Calculated properties

| Formula | Symmetry | Case | Functional | Remark | Result |
|---|---|---|---|---|---|
| amorphous SiO2 surface with an OH density of 4.1 nm⁻² | - | reaction O-[C3H9Si]* + Mo(NMe2)4 → O-Mo(NMe2)3* + [C3H9Si]NMe2 (Mo(NMe2)4 = tetrakis(dimethylamido)molybdenum) at a full inhibitor layer of (dimethylamino)trimethylsilane (bound by SiMe3(NMe2) + H* → SiC3H9* + C2H7N; 2.8 per nm²), 1.45 nm² cell | HSE06-D3(BJ)//r2SCAN+rVV10 | not checked against measurements; its electronic state is in doubt; one patch of a glass that a learned potential made; the slab has a lower form | reaction energy (from the separated reactants to the adsorbed products) 1.48 eV |
| superlattice of alternating (111) layers of perovskite SrTiO3 and BaZrO3 | - | 3 and 1 cation planes in turn, stress-free, space group P1, pseudocubic axes a ≤ b ≤ c, single domain at 0 K and fixed strain | PBEsol | the same calculation in r2SCAN+rVV10 missed its lab check; functionals disagree on how polar it is; the cell is polar, so this may be a frozen ferroelectric's response; its symmetry isn't settled; omits the quantum motion that keeps real SrTiO3 non-polar | lowest principal static permittivity 190; middle principal static permittivity 477; highest principal static permittivity 570 |
| In-Ga-Zn oxide (amorphous, 5:1:6 metal atomic ratio) | - | In atom (bonded to 5 O; 2.72 Å from the defect) at interstitial H (charge +1; as a hydroxyl; nearest metals Zn at 2.5 Å, In at 2.6 Å, In at 2.7 Å, In at 3.1 Å and Ga at 3.2 Å) | r²SCAN | not checked against measurements; a learned potential made the glass; without the cell's charged background, about 0.2 eV higher per unit of positive charge; with the core hole its sign may differ | initial-state In 1s binding-energy shift (relative to its element's mean in the defect-free film) -0.14 eV; initial-state In 1s binding-energy shift (relative to the same atom without the defect) 0.28 eV |
| In-Ga-Zn oxide (amorphous, 2:2:1 metal atomic ratio) | - | O atom (bonded to 2 In and 1 Ga; 3.84 Å from the defect) at interstitial H (charge -1; as a hydroxyl; nearest metals Ga at 2.4 Å, Zn at 2.4 Å, Ga at 2.6 Å, In at 2.8 Å and Zn at 2.9 Å) | r²SCAN | not checked against measurements; a learned potential made the glass; it may ionize in a larger cell; metals trap two of the electrons, and in HSE06 such forms are almost never as stable as charge +1; without the cell's charged background, about 0.2 eV higher per unit of positive charge; with the core hole its sign may differ | initial-state O 1s binding-energy shift (relative to its element's mean in the defect-free film) 0.03 eV; initial-state O 1s binding-energy shift (relative to the same atom without the defect) -0.09 eV |
| intermediate in the gas-phase exchange of ligands between MoCl4 and AlI3 to give MoCl3I and AlClI2 | - | triplet, with both the old and the new bonds | PW6B95-D3(BJ)//ωB97X-D3(BJ) | not checked against measurements | enthalpy at 298 K relative to the separated reactants -89.4 kJ/mol |
| V_O in a TaN(001)/m-HfO2(001)/TaN(001) stack | - | 8.9 Å from the electrode's outer plane at interface 2, in the monoclinic HfO2, at a site bonded to 3 Hf, 7.5×10¹³ per cm² | HSE06 | one site in one model; unstable Bader basins | number of Bader electrons that the electrode gains from the defect 0.00 |
| cubic Mo (molybdenum) | Im-3m | suspended (100)-oriented film, 0.63 nm in thickness,, 4 atomic layers, 300 K, current along [011] | RPBE on rescaled r2SCAN geometries | not checked against measurements; functionals differ widely on its moments | ballistic conductance per width (Fermi level shifted by -0.2 eV) 10.6 G₀/nm; ballistic conductance per width (Fermi level shifted by -0.1 eV) 11.3 G₀/nm; ballistic conductance per width (Fermi level shifted by +0.1 eV) 7.48 G₀/nm; ballistic conductance per width (Fermi level shifted by +0.2 eV) 7.08 G₀/nm |
| In-Ga-Zn oxide (amorphous, 3:1:2 metal atomic ratio) | - | H atom (of a hydroxyl; nearest O at 0.977 and 2.32 Å; its O has In at 2.29 Å (which has 6 O), In at 2.32 Å (5 O), In at 2.37 Å (4 O)) at interstitial H (charge -1; as a hydroxyl; nearest metals In at 2.7 Å, In at 2.8 Å, In at 2.8 Å, Ga at 2.9 Å and Zn at 3.3 Å) | LAK on r2SCAN geometries | such values missed their lab check, which had only other elements; a learned potential made the glass; it may ionize in a larger cell; metals trap two of the electrons, and in HSE06 such forms are almost never as stable as charge +1 | quadrupole coupling C_Q of ²H 0.271 MHz; field-gradient asymmetry η 0.01 |